{"compound": "amorphous InGaZnO₄ with a low mass density of 4.75 g cm⁻³", "system": "Zn atom (bonded to 4 O at 1.90 to 2.00 Å), no defects, quench #3", "method": "r²SCAN", "remark": "such values missed their lab check; a learned potential made the glass", "⁶⁷Zn quadrupole coupling constant (C_Q) [MHz]": 26.7, "electric field gradient asymmetry parameter": 0.34}
{"compound": "non-crystalline In-Zn oxide of metal composition In:Zn = 1:1", "system": "O atom (neighbours In at 2.05 Å (which has 5 O), In at 2.09 Å (5 O), In at 2.18 Å (6 O); 2.54 Å from the defect) at an O vacancy (charge 0; the missing O was bonded to 4 In; nearest metals In at 1.9 Å, In at 2.1 Å, In at 2.2 Å, In at 2.4 Å and Zn at 3.5 Å), 1 eV line broadening, absolute energy scale set by the measured peak of ZnO", "method": "r2SCAN with a full core hole", "remark": "not checked against measurements; a learned potential made the glass; it may ionize in a larger cell", "O K-edge absorption cross section at the 1st of 2 peaks [Mb]": 0.93, "O K-edge XANES peak height (absolute cross section, 2nd of 2 peaks) [Mb]": 0.83}
{"compound": "dissociative electron attachment to gas-phase BCl(OH₂) producing BCl⁻ and H₂O", "method": "r2SCAN-D4//ωB97X-D3(BJ)", "remark": "not checked against measurements", "minimum energy thermochemically required for the reaction at 0 K [eV]": -0.08}
{"compound": "β-Ga₂O₃(010) slab with a fluorinated surface holding 11.6 F per nm²", "system": "ligand transfer F* + BCl3 → Cl* + BFCl2, which hands Cl to a top Ga atom (originally bonded to 3 F and 2 O; already with 2 Cl in place of as many F), surface area of 1.37 nm² per cell", "method": "r2SCAN+rVV10", "remark": "not checked against measurements; the ligand ends on another atom; the surface is metastable, as it has a lower form", "reaction energy ΔE = E(separated products) − E(separated reactants) [eV]": -0.94}
{"compound": "isolated neutral Ru–Rh diatomic system", "system": "lowest electronic state found, unrestricted calculation", "method": "scalar-relativistic MP2", "remark": "unlike r2SCAN's", "Nα − Nβ at R = 0.6 Å": 3, "Nα − Nβ at R = 0.8 Å": 5}
{"compound": "AlMe3 adsorbed on bare monoclinic HfO2(-111)", "system": "coverage 0.76 per nm², intact", "method": "HSE06-D3//r2SCAN+rVV10", "remark": "not checked against measurements", "energy of adsorption from one-half of an isolated hexamethyldialuminum molecule [eV]": -1.97}
{"compound": "a 4-atom Rh cluster on a free monolayer of MoS2, with one top S in 16 missing", "system": "lowest flat-lying form", "method": "r2SCAN+rVV10", "minimum intra-cluster Rh-Rh bond length [angstrom]": 2.47, "distance to the nearest surface S atom [angstrom]": 2.19, "total Bader charge of the cluster [e]": 0.29, "ms of the cluster (Hirshfeld, net) [μB]": 1.4, "E_adh, frozen free-cluster reference (positive = bound) [eV]": 8.87}
{"compound": "the gas-phase dissociation InMe(OH2)⁺ → InMe⁺ + H2O", "method": "ωB97M-V//ωB97X-D3(BJ)", "remark": "not checked against measurements", "dissociation energy at 0 K [eV]": 0.84}
{"compound": "a-In₂O₃", "system": "In atom (neighbours O at 2.07, 2.07, 2.15, 2.15 and 2.29 Å; nearest metal In at 3.24 Å; 2.43 Å from the defect) at an O vacancy (charge +2; the missing O was bonded to 3 In; nearest metals In at 2.4 Å, In at 2.6 Å, In at 2.8 Å, In at 3.8 Å and In at 3.9 Å)", "method": "HSE06 ΔSCF on r2SCAN geometries", "remark": "not checked against measurements; a learned potential made the glass; without the cell's charged background, about 0.2 eV higher per unit of positive charge", "In 3d BE shift vs. mean In BE of the defect-free film [eV]": 0.35}
{"compound": "activated complex in the gas-phase protolytic reaction Zn(C₂H₅)₂ + (CH₃)₂NNH₂ → Zn(CH₃N(CH₃)NH)(C₂H₅) + C₂H₆", "system": "on the S = 0 spin surface", "method": "ωB97X-D3(BJ)", "bond-breaking Zn···C distance [angstrom]": 2.24, "Mayer bond index of the breaking Zn···C bond": 0.47, "bond-breaking H···N distance [angstrom]": 1.31, "Mayer bond index of the breaking H···N bond": 0.38, "r_Zn–N (forming bond) [angstrom]": 2.03, "Mayer bond order of the incipient Zn···N bond": 0.53}
{"compound": "a-Ta₂O₅ (4.7 OH/nm²)", "system": "bis(ethylcyclopentadienyl)ruthenium adsorbed on a full inhibitor layer of butylphosphonic acid (bound by BuPO3H2 + OH* → PC4H10O3* + H2O; 4.7 per nm²), surface cell area 1.27 nm², p = 10 Pa", "method": "transition-state theory on r2SCAN+rVV10", "remark": "not checked against measurements; one patch of a glass that a learned potential made; the slab has a lower form; with estimated vibrations", "log10 of the equilibrium fractional coverage of the molecular (non-dissociated) precursor state at 250 °C, ignoring its reactions": -8.2}
{"compound": "gas-phase electron-impact dissociative ionization VBr + e⁻ → V⁺ + Br + 2e⁻", "method": "B2GP-PLYP-D3(BJ)//ωB97X-D3(BJ)", "remark": "not checked against measurements; includes a large, rough spin-orbit shift", "minimum energy thermochemically required for the reaction at 0 K [eV]": 10.27}
{"compound": "TiO₂/ZrO₂ superlattice (rutile phase, (101) stacking)", "system": "layers alternately 1 and 1 cation planes thick, stress-free, space group Pc, axes in the ideal rutile setting", "method": "r2SCAN+rVV10", "remark": "not checked against measurements; undoped rutile TiO2 comes out much too soft", "average polar displacement of Ti along a [angstrom]": 0.131, "site-averaged Ti polar displacement δb [angstrom]": 0.000, "average Ti polar off-centering along c [angstrom]": 0.073}
{"compound": "rutile GeO₂", "system": "Si(Ge)-V(O) pair, charge +2, atom: Si with 5 O at 1.65 to 1.76 Å, part of the defect", "method": "HSE06 ΔSCF on r2SCAN geometries", "remark": "such values missed their lab check; the frozen core may make Si's shifts 10 to 20% too large", "Si 2p binding energy minus that of silicon substituting for germanium in charge state 0 [eV]": 0.60}
{"compound": "TiO₂ (anatase, 16 f.u.) with Al on 1 of the Ti sites and 1 H in interstitial positions", "system": "most stable configuration found, fully relaxed cell, P1 symmetry", "method": "HSE06 on r2SCAN+rVV10 geometries", "remark": "not checked against measurements", "calculated band gap [eV]": 3.71}
{"compound": "bare Ru(0001)", "system": "surface Ru atom (bonded to 9 Ru, and to C and W of the adsorbate; level with the adsorbate-free surface's top heavy atom; one of 2 alike) beside reacted W(CO)6 (split into C5O5W (on Ru) and CO (on Ru)), coverage 0.99 per nm²", "method": "r2SCAN ΔSCF on r2SCAN+rVV10 geometries", "remark": "its lab check passed, but had no case like this; other products may be lower", "Ru 3d5/2 core-level binding energy relative to EF (calibrated against one experimental peak) [eV]": 279.71, "Ru 3d5/2 core-level shift with respect to the substrate line [eV]": -0.28, "initial-state contribution to the Ru 3d5/2 core-level shift relative to the substrate peak [eV]": -0.35, "screening component of the substrate-referenced ruthenium 3d5/2 binding-energy shift [eV]": 0.07}
{"compound": "rutile TiO₂", "space_group": "P4₂/mnm", "system": "Cu(Ti) center, charge -1, spin 1, about D2h symmetry, nucleus: O with 3 Ti at 1.95 to 1.99 Å, 4.51 Å from the atom with the most spin, mean of 2 alike", "method": "r2SCAN on HSE06 geometries", "remark": "in a test radical the isotropic part was over 25% off the all-electron value", "¹⁷O Fermi contact term [MHz]": -1.54, "¹⁷O dipolar hyperfine coupling T (A∥ = a_iso + 2T) [MHz]": -0.64}
{"compound": "bare W(110)", "system": "reaction Hf(MeCp)2Me(OMe) → Hf(MeCp)2(OMe)* + Me* (Hf(MeCp)2Me(OMe) = methoxo(methyl)bis(methylcyclopentadienyl)hafnium) at a full inhibitor layer of 3-hexyne (bound by hexyne → C6H9* + ½ H2; 3.4 per nm²), 1.48 nm² cell, gas at 10 Pa", "method": "transition-state theory on r2SCAN+rVV10", "remark": "not checked against measurements; a product has no bond to the surface, and might desorb; with estimated vibrations", "base-10 logarithm of the per-site net rate in s⁻¹ at 150 °C, assuming no competing reactions": -32.0, "base-10 logarithm of the per-site net rate in s⁻¹ at 250 °C, assuming no competing reactions": -26.9, "base-10 logarithm of the per-site net rate in s⁻¹ at 350 °C, assuming no competing reactions": -23.4}
{"compound": "wurtzite ZnO with 33.3% Cd on the cation sublattice", "system": "σ = 0, single SQS configuration, Zn₃₂Cd₁₆O₄₈", "method": "HSE", "remark": "this method missed its lab check", "calculated band gap (counting any defect levels) [eV]": 1.85}
{"compound": "amorphous SiO2 with 4.1 OH per nm²", "system": "reaction O-[C3H9Si]* + MoO2Cl2 → O-MoOCl2(O[C3H9Si])* at a full inhibitor layer of (diethylamino)trimethylsilane (bound by SiMe3(NEt2) + H* → SiC3H9* + C4H11N; 2.8 per nm²), 1.45 nm² cell", "method": "HSE06-D3(BJ)//r2SCAN+rVV10", "remark": "not checked against measurements; one patch of a glass that a learned potential made; the slab has a lower form", "saddle-point energy relative to the isolated reactants [eV]": 0.87, "surface reaction barrier starting from the adsorbed state [eV]": 1.48, "reaction energy from the separated reactants to the adsorbed products [eV]": -0.33}
{"compound": "4H-SiC", "space_group": "P6₃mc", "system": "Nᵢ-Oᵢ pair, charge-state-specific ground-state geometry", "method": "r²SCAN", "remark": "not checked against measurements", "double donor level (2+/+) above Ev [eV]": 0.16, "pressure coefficient of ε(+2/+1) − EV [meV/GPa]": 2, "∂(E_CBM − ε(+2/+1))/∂P [meV/GPa]": 0}
{"compound": "LiPdGa₂", "space_group": "Fm3̄m", "system": "after r2SCAN structural relaxation", "method": "r2SCAN+SOC", "areal ballistic conductance for transport normal to the (001) plane [×10¹⁵ S/m²]": 0.633, "areal ballistic conductance for transport normal to the (110) plane [×10¹⁵ S/m²]": 0.644, "areal ballistic conductance for transport normal to the (111) plane [×10¹⁵ S/m²]": 0.672}
{"compound": "the gas-phase abstraction YCl3 + H → YCl2 + HCl", "method": "ωB97M-V//ωB97X-D3(BJ)", "remark": "this method missed its lab check on transition metals' reaction enthalpies", "ΔrH(298 K) [kJ/mol]": 85.5, "molar Gibbs energy change on reaction at 100 °C and a pressure of 1 bar [kJ/mol]": 69.6, "molar Gibbs energy change on reaction at 200 °C and a pressure of 1 bar [kJ/mol]": 65.2, "molar Gibbs energy change on reaction at 300 °C and a pressure of 1 bar [kJ/mol]": 60.9, "molar Gibbs energy change on reaction at 400 °C and a pressure of 1 bar [kJ/mol]": 56.8}
{"compound": "freestanding (110)-oriented monoclinic Hf₀.₅Zr₀.₅O₂ (P21/c) thin film with a thickness of 8 cation layers", "system": "Hf and Zr on alternate atomic planes, top and bottom surfaces each with 3 × (2 F in place of one O) per 38 Å² cell", "method": "r2SCAN+rVV10", "remark": "not checked against measurements", "ECoN in cation layer 7 (numbered from the side with the higher vacuum level)": 7.5, "ECoN in cation layer 8 (numbered from the side with the higher vacuum level)": 5.6}
{"compound": "homogeneous gas reaction SiHCl₃ + SiH₂ → SiH₃SiCl₃ (bond insertion)", "method": "PBE0-D3(BJ)//ωB97X-D3(BJ)", "ΔrH(298 K) [kJ/mol]": -250.1}
{"compound": "a (100) superlattice of rutile TiO2 and SiO2", "system": "3 and 3 cation planes in turn, stress-free, space group P2/m, the ideal rutile cell's axes", "method": "r2SCAN+rVV10", "remark": "this method missed its lab check; undoped rutile TiO2 comes out much too soft", "soft-mode frequency along the a axis [cm^-1]": 330, "soft-mode frequency along the b axis [cm^-1]": 222, "soft phonon frequency for polarization along c [cm^-1]": 122, "relative contribution of the soft mode to the lattice dielectric constant along a": 0.63, "fraction of the b-axis ionic permittivity due to the soft mode": 0.26, "relative contribution of the soft mode to the lattice dielectric constant along c": 0.23}
{"compound": "Cu2O(100) with 5.6 bridging OH per nm² (a model of copper's native oxide)", "system": "reaction O-H* + Hf(NMe2)4 → O-Hf(NMe2)3* + HNMe2 (Hf(NMe2)4 = tetrakis(dimethylamido)hafnium) at a full inhibitor layer of acetylacetone (enol) (bound by Hacac + OH* → C5H7O2* + H2O; 2.8 per nm²), 1.43 nm² cell", "method": "r2SCAN+rVV10", "Bader net atomic charge of the reacting O at the saddle point [e]": -1.27, "Bader net atomic charge of the reacting H at the saddle point [e]": 0.54, "Bader net atomic charge of the reacting Hf at the saddle point [e]": 2.50, "Bader net atomic charge of the reacting N at the saddle point [e]": -1.24}
{"compound": "orthorhombic antipolar HfO₂ (space group No. 61, Pbca) containing cobalt on 6.25% of its cation sites and charge-balancing oxygen vacancies on 3.12% of its O sites", "system": "σ = 0, single SQS configuration, Hf₃₀Co₂O₆₂", "method": "r2SCAN+rVV10", "remark": "not checked against measurements", "pseudocubic lattice parameter, shortest axis [angstrom]": 4.980, "intermediate edge length of the pseudocubic cell [angstrom]": 5.066, "largest of the three pseudocubic cell lengths [angstrom]": 5.208}
{"compound": "CHC adsorbed on Ir(111) precovered with 7.8 O per nm²", "system": "1.03 nm² cell", "method": "rev-vdW-DF2", "remark": "this method missed its lab check on clean surfaces", "E_f (vs. CH₄(g), H₂(g)) [eV]": 3.76, "adsorption energy relative to that on the clean surface (positive = destabilized) [eV]": 1.26}
{"compound": "Si(100)-(2×1), with one F on each dimer atom", "system": "etch step (*Si)2(*SiF)GeF + HF(g) → (*Si)(*SiF)GeF2 + *SiH (HF breaking the Ge-Si back bond; Ge in place of the reacting Si atom), 1.18 nm² cell", "method": "ωB97M-V//r2SCAN+rVV10", "remark": "r2SCAN+rVV10 missed its lab check on barriers", "E(TS) − E(adsorbed state) [eV]": 2.08, "ΔETS (relative to the separated reactants) [eV]": 1.52, "reverse activation energy [eV]": 1.47}
{"compound": "m-ZrO₂", "system": "C(O) center, charge -1, spin 1/2, on the O site with 4 Zr at a mean 2.21 Å, about C1 symmetry, nucleus: Zr with 6 O at 2.10 to 2.25 Å and 1 C at 2.24 Å, 2.24 Å from the atom with the most spin", "method": "DD-PBE0 on HSE06 geometries", "remark": "this charge is never the stable one; the isotropic part lacks core polarization", "axial hyperfine parameter b of ⁹¹Zr (defined by A∥ = a + 2b) [MHz]": 0.52}
{"compound": "CF(ads) on clean Cu(111)", "system": "not dissociated, surface concentration 1.14E14 cm-2", "method": "r2SCAN+rVV10", "adsorption-induced deformation energy of the surface [eV]": 0.07, "adsorbate preparation energy [eV]": 0.03, "interaction energy of the strained adsorbate and surface in the distortion/interaction analysis [eV]": -3.63, "E_ads,nl (nonlocal dispersion part of the adsorption energy) [eV]": -0.16, "ΔZPE_ads [eV]": 0.08, "highest harmonic ν̃ of the adsorbate [cm^-1]": 1181}